Simulation summary

HSE06 on r²SCAN geometries run on amorphous phase of In-Ga-Zn-O with 1:2:1 cation stoichiometry, O atom (bonded to 2 In and 1 Ga; 2.62 Å from the defect) at an O vacancy holding one H (charge -1; as H on metal; the missing O was bonded to 1 In, 2 Ga and 1 Zn; nearest metals Ga at 1.8 Å, In at 2.0 Å, In at 2.2 Å, Zn at 2.5 Å and In at 3.2 Å) (remark: such values missed their lab check; a learned potential made the glass; the structure isn't a minimum in HSE06; metals trap two of the electrons, and in HSE06 such forms are almost never as stable as charge +1) finished: quadrupole coupling C_Q of ¹⁷O = 4.89 MHz
r²SCAN run on low-density a-InGaZnO4 (ρ = 5.24 g/cm³), O atom (bonded to 3 Zn at 1.93 to 1.96 Å), melt-quench model no. 5, without defects (remark: such values missed their lab check; a learned potential made the glass) finished: quadrupole coupling C_Q of ¹⁷O = -3.08 MHz, field-gradient asymmetry η = 0.72
HSE06 on r²SCAN geometries run on amorphous indium-gallium oxide (1:1 In:Ga), O atom (bonded to 2 In and 1 Ga at 1.84 to 2.10 Å), melt-quench model no. 3, without defects (remark: such values missed their lab check; a learned potential made the glass) finished: quadrupole coupling C_Q of ¹⁷O = 5.54 MHz
r²SCAN run on amorphous Ga2O3 (a-Ga2O3), O atom (bonded to 3 Ga; to 4 Ga without the defect; 2.76 Å from the defect) at interstitial H (charge -1; as H on metal; nearest metals Ga at 1.6 Å, Ga at 1.9 Å, Ga at 2.8 Å, Ga at 2.9 Å and Ga at 2.9 Å) (remark: such values missed their lab check; a learned potential made the glass; usually not the lowest form at this charge) finished: quadrupole coupling C_Q of ¹⁷O = 2.02 MHz, field-gradient asymmetry η = 0.88
LAK on r²SCAN geometries run on amorphous indium-gallium oxide (1:5 In:Ga), O atom (bonded to 1 In and 2 Ga; 3.36 Å from the defect) at interstitial H (charge +1; as a hydroxyl; nearest metals Ga at 2.3 Å, Ga at 2.4 Å, Ga at 2.5 Å, In at 3.1 Å and In at 3.2 Å) (remark: such values missed their lab check; a learned potential made the glass) finished: quadrupole coupling C_Q of ¹⁷O = 4.95 MHz
HSE06 on r²SCAN geometries run on amorphous phase of In-Ga-Zn-O with 2:1:3 cation stoichiometry, O atom (bonded to 1 In, 1 Ga and 2 Zn; 3.95 Å from the defect) at interstitial H (charge +1; as a hydroxyl; nearest metals Zn at 2.5 Å, Zn at 2.5 Å, In at 2.7 Å, Zn at 2.7 Å and In at 3.0 Å) (remark: such values missed their lab check; a learned potential made the glass) finished: quadrupole coupling C_Q of ¹⁷O = -2.57 MHz
LAK on r²SCAN geometries run on amorphous phase of In-Ga-Zn-O with 2:2:1 cation stoichiometry, O atom (bonded to 1 In and 2 Ga; 3.63 Å from the defect) at interstitial H (charge -1; as H on metal; nearest metals Ga at 1.8 Å, Zn at 1.9 Å, In at 2.0 Å, Ga at 3.3 Å and Zn at 3.7 Å) (remark: such values missed their lab check; a learned potential made the glass; usually not the lowest form at this charge) finished: quadrupole coupling C_Q of ¹⁷O = 3.61 MHz
HSE06 on r²SCAN geometries run on amorphous phase of In-Ga-Zn-O with 4:1:1 cation stoichiometry, O atom (bonded to 2 In and 2 Ga; 3.85 Å from the defect) at an O vacancy (charge +2; the missing O was bonded to 4 In; nearest metals In at 2.3 Å, In at 2.3 Å, In at 2.5 Å, In at 2.6 Å and Ga at 3.7 Å) (remark: such values missed their lab check; a learned potential made the glass; the sign means little, as η is near 1) finished: quadrupole coupling C_Q of ¹⁷O = -2.64 MHz
r²SCAN run on amorphous indium-zinc oxide (1:2 In:Zn), O atom (bonded to 1 In and 3 Zn at 1.91 to 2.12 Å), melt-quench model no. 2, without defects (remark: such values missed their lab check; a learned potential made the glass) finished: quadrupole coupling C_Q of ¹⁷O = 2.24 MHz, field-gradient asymmetry η = 0.73
r²SCAN run on amorphous phase of In-Ga-Zn-O with 1:3:6 cation stoichiometry, O atom (bonded to 1 In, 1 Ga and 2 Zn; 3.99 Å from the defect) at interstitial H (charge +1; as a hydroxyl; nearest metals Zn at 2.4 Å, Zn at 2.5 Å, Zn at 2.7 Å, Ga at 2.9 Å and In at 2.9 Å) (remark: such values missed their lab check; a learned potential made the glass) finished: quadrupole coupling C_Q of ¹⁷O = -3.19 MHz, field-gradient asymmetry η = 0.27
LAK on r²SCAN geometries run on amorphous In-Zn oxide (In:Zn = 1:3), O atom (bonded to 4 Zn at 1.91 to 2.07 Å), defect-free, quenched sample 3 (remark: such values missed their lab check; a learned potential made the glass) finished: quadrupole coupling C_Q of ¹⁷O = 1.48 MHz
r²SCAN run on amorphous phase of In-Ga-Zn-O with 3:1:1 cation stoichiometry, O atom (bonded to 1 In, 1 Ga and 2 Zn; to 2 In, 1 Ga and 1 Zn without the defect; 2.19 Å from the defect) at an O vacancy (charge 0; the missing O was bonded to 2 In and 1 Zn; nearest metals In at 1.7 Å, Zn at 1.8 Å, In at 1.9 Å, In at 3.3 Å and Zn at 3.3 Å) (remark: such values missed their lab check; a learned potential made the glass; it may ionize in a larger cell; includes a lasting rearrangement of the glass) finished: quadrupole coupling C_Q of ¹⁷O = 2.21 MHz, field-gradient asymmetry η = 0.69
HSE06 on r²SCAN geometries run on amorphous phase of In-Ga-Zn-O with 5:1:6 cation stoichiometry, O atom (bonded to 1 In, 1 Ga and 2 Zn; 3.15 Å from the defect) at an O vacancy (charge +2; the missing O was bonded to 1 In, 1 Ga and 2 Zn; nearest metals In at 2.2 Å, Zn at 2.6 Å, Zn at 2.8 Å, Ga at 2.9 Å and Zn at 3.0 Å) (remark: such values missed their lab check; a learned potential made the glass; the structure isn't a minimum in HSE06) finished: quadrupole coupling C_Q of ¹⁷O = 2.82 MHz
HSE06 on r²SCAN geometries run on amorphous indium-zinc oxide (5:1 In:Zn), O atom (bonded to 3 In at 1.99 to 2.11 Å), melt-quench model no. 2, without defects (remark: such values missed their lab check; a learned potential made the glass) finished: quadrupole coupling C_Q of ¹⁷O = 5.00 MHz
HSE06 on r²SCAN geometries run on amorphous In-Ga-Zn oxide (In:Ga:Zn = 1:3:2), O atom (bonded to 2 Ga and 1 Zn; 3.87 Å from the defect) at interstitial H (charge +1; as a hydroxyl; nearest metals Zn at 2.2 Å, Zn at 2.4 Å, Ga at 2.4 Å, Zn at 2.5 Å and Zn at 2.5 Å) (remark: such values missed their lab check; a learned potential made the glass) finished: quadrupole coupling C_Q of ¹⁷O = 4.18 MHz
r²SCAN run on amorphous phase of In-Ga-Zn-O with 2:1:1 cation stoichiometry, O atom (bonded to 4 In; 3.66 Å from the defect) at interstitial H (charge +1; as a hydroxyl; nearest metals Ga at 2.5 Å, Zn at 2.6 Å, In at 2.7 Å, Zn at 2.8 Å and In at 3.0 Å) (remark: such values missed their lab check; a learned potential made the glass; includes a lasting rearrangement of the glass) finished: quadrupole coupling C_Q of ¹⁷O = 3.21 MHz, field-gradient asymmetry η = 0.89
r²SCAN with semicore states run on amorphous In2O3 (a-In2O3), O atom (bonded to 4 In at 2.18 to 2.33 Å) (the lower in coupling of 2 such), melt-quench model no. 1, without defects (remark: such values missed their lab check; a learned potential made the glass; the sign means little, as η is near 1) finished: quadrupole coupling C_Q of ¹⁷O = -2.64 MHz
HSE06 on r²SCAN geometries run on amorphous Ga-Zn oxide (Ga:Zn = 1:1), O atom (bonded to 1 Ga and 2 Zn; 3.10 Å from the defect) at an O vacancy holding one H (charge +1; as H on metal; the missing O was bonded to 2 Ga and 2 Zn; nearest metals Zn at 1.6 Å, Zn at 1.9 Å, Ga at 3.1 Å, Zn at 3.1 Å and Ga at 3.2 Å) (remark: such values missed their lab check; a learned potential made the glass; includes a lasting rearrangement of the glass) finished: quadrupole coupling C_Q of ¹⁷O = 4.07 MHz
r²SCAN run on amorphous phase of In-Ga-Zn-O with 4:2:3 cation stoichiometry, O atom (bonded to 2 In and 1 Ga at 1.92 to 2.14 Å), melt-quench model no. 2, without defects (remark: such values missed their lab check; a learned potential made the glass) finished: quadrupole coupling C_Q of ¹⁷O = 6.43 MHz, field-gradient asymmetry η = 0.55
LAK on r²SCAN geometries run on amorphous gallium-zinc oxide (1:5 Ga:Zn), O atom (bonded to 2 Ga and 1 Zn; 3.24 Å from the defect) at interstitial H (charge +1; as a hydroxyl; nearest metals Ga at 2.3 Å, Zn at 2.6 Å, Ga at 2.7 Å, Zn at 2.9 Å and Zn at 3.1 Å) (remark: such values missed their lab check; a learned potential made the glass) finished: quadrupole coupling C_Q of ¹⁷O = 5.01 MHz
r²SCAN run on amorphous phase of In-Ga-Zn-O with 3:1:2 cation stoichiometry, O atom (bonded to 2 In, 1 Ga and 1 Zn; 3.90 Å from the defect) at an O vacancy (charge +2; the missing O was bonded to 2 In and 1 Ga; nearest metals Ga at 2.4 Å, In at 2.6 Å, Ga at 3.2 Å, In at 3.3 Å and Zn at 3.4 Å) (remark: such values missed their lab check; a learned potential made the glass) finished: quadrupole coupling C_Q of ¹⁷O = 3.28 MHz, field-gradient asymmetry η = 0.46
r²SCAN run on amorphous phase of In-Ga-Zn-O with 1:1:2 cation stoichiometry, O atom (bonded to 1 Ga and 2 Zn; 3.13 Å from the defect) at interstitial H (charge -1; as a hydroxyl; nearest metals Zn at 2.6 Å, Zn at 2.6 Å, Ga at 2.6 Å, Ga at 2.6 Å and In at 2.9 Å) (remark: such values missed their lab check; a learned potential made the glass; metals trap two of the electrons, and in HSE06 such forms are almost never as stable as charge +1; includes a lasting rearrangement of the glass) finished: quadrupole coupling C_Q of ¹⁷O = 4.94 MHz, field-gradient asymmetry η = 0.38
HSE06 on r²SCAN geometries run on amorphous phase of In-Ga-Zn-O with 5:1:3 cation stoichiometry, O atom (bonded to 2 In, 1 Ga and 1 Zn at 1.93 to 2.18 Å), melt-quench model no. 2, without defects (remark: such values missed their lab check; a learned potential made the glass) finished: quadrupole coupling C_Q of ¹⁷O = -2.75 MHz
r²SCAN with semicore states run on amorphous indium-gallium oxide (3:1 In:Ga), O atom (bonded to 3 In at 2.10 to 2.22 Å), melt-quench model no. 2, without defects (remark: such values missed their lab check; a learned potential made the glass) finished: quadrupole coupling C_Q of ¹⁷O = 4.57 MHz
HSE06 on r²SCAN geometries run on amorphous phase of In-Ga-Zn-O with 10:1:1 cation stoichiometry, O atom (bonded to 4 In; 3.82 Å from the defect) at an O vacancy holding one H (charge +1; as H on metal; the missing O was bonded to 3 In; nearest metals In at 2.1 Å, In at 2.2 Å, In at 2.3 Å, In at 3.5 Å and In at 3.8 Å) (remark: such values missed their lab check; a learned potential made the glass) finished: quadrupole coupling C_Q of ¹⁷O = 1.72 MHz
HSE06 on r²SCAN geometries run on amorphous gallium-zinc oxide (2:1 Ga:Zn), O atom (bonded to 3 Ga; to 3 Ga and 1 Zn without the defect; 2.99 Å from the defect) at interstitial H (charge -1; as a hydroxyl; nearest metals Zn at 2.4 Å, Zn at 2.5 Å, Zn at 2.6 Å, Zn at 2.8 Å and Ga at 2.8 Å) (remark: such values missed their lab check; a learned potential made the glass; metals trap two of the electrons, and in HSE06 such forms are almost never as stable as charge +1; includes a lasting rearrangement of the glass) finished: quadrupole coupling C_Q of ¹⁷O = 4.07 MHz
HSE06 on r²SCAN geometries run on amorphous indium-gallium oxide (1:2 In:Ga), O atom (bonded to 1 In and 2 Ga; to 2 In and 2 Ga without the defect; 3.05 Å from the defect) at an O vacancy holding one H (charge +1; as H on metal; the missing O was bonded to 4 In; nearest metals In at 2.1 Å, In at 2.2 Å, In at 2.3 Å, Ga at 3.3 Å and In at 3.6 Å) (remark: such values missed their lab check; a learned potential made the glass) finished: quadrupole coupling C_Q of ¹⁷O = 3.55 MHz